First-principles data

| crystal | symmetry | case | functional | remark | result |
|---|---|---|---|---|---|
| gas-phase oxidative-addition pathway from PtCl₂(CO) + SiHCl₃ to PtH(SiCl₃)Cl₂(CO) | - | - | CCSD(T)//ωB97X-D3(BJ) | the same calculation in ωB97M-V missed its lab check on activation energies; its basis overbinds saddles with such heavy atoms, so the barrier is probably too low | activation enthalpy at 298 K (from separated reactants, singlet path) -34.1 kJ/mol |
| V_O with added F near the a-HfO$_{2}$/a-SiO$_{2}$ interface | - | z = 5.5 Å into amorphous HfO$_{2}$, with z = 0 at interface 1 | hybrid DFT (HSE06) | one site in one model; shallow levels aren't counted | stable charge across the gap of amorphous HfO2 1 e |
| amorphous mixed oxide of indium, gallium and zinc in the atomic proportions 1:4:1 | - | Ga atom (bonded to 4 O; 3.85 Å from the defect) at interstitial H (charge +1; as a hydroxyl; nearest metals Ga at 2.3 Å, Zn at 2.3 Å, Ga at 2.4 Å, Ga at 2.5 Å and In at 2.8 Å) | HSE06 on r2SCAN geometries | such values missed their lab check; a learned potential made the glass; the sign means little, as η is near 1 | quadrupole coupling C_Q of ⁷¹Ga 17.9 MHz |
| reaction (Cp)* → cyclo[CCHCHCHCH]* + H* on Al/Cu-terminated θ-CuAl2(101) | - | - | rev-vdW-DF2 | this method missed its lab check | activation barrier from the adsorbed reactant 1.46 eV |
| Si-Ge bond breaking by F⁻(aq) in SiGe modeled as a Si(OH)$_{3}$-Ge(SiH$_{3}$)$_{3}$ cluster | - | microsolvated by 3 extra waters, 1 mol/L etchant, associative route | ωB97M-V/C-PCM//B3LYP-D4 | this method missed its lab check | Gibbs energy of the reactant complex relative to the separated reactants (25 °C) 4.9 kJ/mol; Gibbs energy of the first transition state relative to the separated reactants (Si-F forms, 25 °C) 39.4 kJ/mol; Gibbs energy of the first intermediate relative to the separated reactants (adduct, 25 °C) 20.4 kJ/mol; Gibbs energy of the second transition state relative to the separated reactants (Si-Ge breaks, 25 °C) 12.0 kJ/mol; Gibbs energy of the second intermediate relative to the separated reactants (with the bond broken and a new group on the center, 25 °C) -33.6 kJ/mol; Gibbs energy of the third transition state relative to the separated reactants (H transfer, 25 °C) -2.7 kJ/mol |
| wurtzite CdS | - | Pb$_\text{Cd}$ | r2SCAN+rVV10 | - | unpaired electrons (charge +2) 0.0; unpaired electrons (charge +1) 1; unpaired electrons (charge 0) 0.0; local moment on the Pb atom (charge +1, in its PAW sphere) 0.12 μB |
| cubic Nb | Im$\bar{3}$m, cubic | pure shear stress on the (112) plane in the [11$\bar{1}$] direction | DFT (r2SCAN) | this method missed its lab check; the structure may change to another form before the highest stress; in r2SCAN an instability sets in before the peak | ideal shear strength (first peak of the true stress) 14.0 GPa; ratio of the ideal strength to the shear modulus 0.578 |
| gas-phase addition reaction between W((CH$_{3}$)$_{3}$CN)2(N(CH$_{3}$)$_{2}$)2 and N$_{2}$H$_{4}$ that gives W((CH$_{3}$)$_{3}$CNH)((CH$_{3}$)$_{3}$CN)(N(CH$_{3}$)$_{2}$)2(NH$_{2}$NH) | - | - | PW6B95-D3(BJ)//ωB97X-D3(BJ) | not checked against measurements | activation enthalpy at 298 K (from separated reactants, singlet path) 76.2 kJ/mol |
| amorphous InGaO_x (In/Ga = 3/1) | - | In atom (with a share of the trapped electrons; neighbours O at 2.15, 2.17, 2.21 and 2.27 Å; nearest metal In at 3.02 Å; 1.74 Å from the defect) at an O vacancy holding one H (charge -1; as H on metal; the missing O was bonded to 4 In; nearest metals In at 1.7 Å, In at 2.3 Å, In at 2.4 Å, In at 2.7 Å and In at 3.2 Å) | LAK on r2SCAN geometries | such values missed their lab check, which had only other elements; a learned potential made the glass; it may ionize in a larger cell; metals trap two of the electrons, and in HSE06 such forms are almost never as stable as charge +1 | quadrupole coupling C_Q of ¹¹⁵In -228 MHz; field-gradient asymmetry η 0.68 |
| intermediate of the gas-phase oxidative addition NbCp(CO)3 + SiH2Cl2 → NbH(SiHCl2)Cp(CO)3 | - | singlet spin state, old bonds retained alongside the new | ωB97X-D3(BJ) | - | entropy at 298 K and 1 bar relative to the separated reactants -183.0 J/(mol K); C-Si distance (additional bond between the two reactants) 2.55 Å; C-Si Mayer bond order (additional bond between the two reactants) 0.17; C-H distance (additional bond between the two reactants) 1.94 Å; C-H Mayer bond order (additional bond between the two reactants) 0.13; total Hirshfeld charge on the first reactant's atoms 0.21 e |
| h-BN | - | B$_\text{N}$–V$_\text{N}$ pair, at the measured lattice, charge 0, spin 1/2, about Cs symmetry, nucleus: B with 2 N at 1.44 to 1.47 Å and 1 B at 1.63 Å, 1.63 Å from the atom with the most spin | DD-PBE0 on HSE06 geometries | - | isotropic ¹¹B hyperfine coupling a -12.5 MHz; axial ¹¹B hyperfine coupling b (A∥ = a + 2b) 3.14 MHz; quadrupole coupling eQVzz/h of ¹¹B 4.41 MHz; net spin on the atom (in its Voronoi cell) 0.059 electrons |
| cubic RhAl | Pm$\bar{3}$m, cubic | vacancy-assisted Ti migration, substitutional on the Rh site, paired with V_Rh | PBEsol on r2SCAN geometries | not checked against measurements | solute-vacancy binding energy (positive if they attract) 0.17 eV |
| one additional Cl atom incorporated in an amorphous W$_{2}$C matrix | - | averaged over cells, tunneling neglected | PBEsol + harmonic transition-state theory on rescaled r2SCAN geometries and vibrations | not checked against measurements; the glass itself settled at a saddle, which makes this unsure; a most stable site has a host atom moved to another place, and a lower one may have been missed; mostly host atoms move at a saddle, so the prefactor is poor; a site's energy may be too low, if the glass itself settled; for H in metallic glasses such barriers are mostly above the measured ones; a learned potential made the glass; may be off by several orders of magnitude | log10 of the diffusivity in m²/s (25 °C) -67.3; log10 of the diffusivity in m²/s (100 °C) -55.2; log10 of the diffusivity in m²/s (400 °C) -33.7 |
| SiCl2OC(CH3)(CHC(CH3)(O)) adsorbed on Sc/Si-terminated ScSi(010) (axes c < a < b) | - | - | rev-vdW-DF2 | this method missed its lab check | formation energy (against CH4(g), H2O(g), SiH4(g), HCl(g) and H2(g)) -0.69 eV |
| second intermediate (Int2) for HF$_{2}$⁻ attack on SiF$_{3}$-OSi(OH)$_{3}$ (a cluster representing SiO$_{2}$) leading to Si–O bond rupture in water | - | 2 further explicit waters, etchant at 1 mol/L, associative path; at this point: adduct | ωB97M-V/SMD//B3LYP-D4 | - | Si-O Wiberg bond order (bond to the leaving group) 0.55; intrinsic atomic orbital charge on the central Si 1.99 e; intrinsic atomic orbital charge on the leaving O -1.04 e |
| a shorted capacitor of tetragonal (P4mm) BaTiO3 (001) between Pt(001) electrodes | - | 17 cation planes thick, ending in TiO2, fcc Pt strained to fit the film, abrupt single-domain model, with Nb in place of all the outermost cations at its top interface, polarized toward the top interface, planes counted from the interface that the polarization points away from | r2SCAN+rVV10 | not checked against measurements | density of states at the Fermi level in cation plane 7 1.2e-05 per eV per cation; density of states at the Fermi level in cation plane 8 1.5e-07 per eV per cation; density of states at the Fermi level in cation plane 9 1.9e-06 per eV per cation; density of states at the Fermi level in cation plane 10 3.5e-08 per eV per cation; density of states at the Fermi level in cation plane 11 2.2e-05 per eV per cation; density of states at the Fermi level in cation plane 12 5.1e-07 per eV per cation |